HSE06 on r2SCAN geometries run on carborundum [P6_3mc, hexagonal], interstitial Al at the core of the basal 30° Shockley partial dislocation with Si core atoms, 4H polytype, Burgers vector 1/3⟨1-100⟩, line along ⟨11-20⟩, glide plane (0001), core structure: glide set, with its core atoms paired along the line, one defect per 12.3 Å of line (remark: the same calculation in r2SCAN missed its lab check in Si) finished: binding energy to the dislocation (positive if they attract, charge +3) = 1.36 eV, binding energy to the dislocation (positive if they attract, charge +1) = 2.15 eV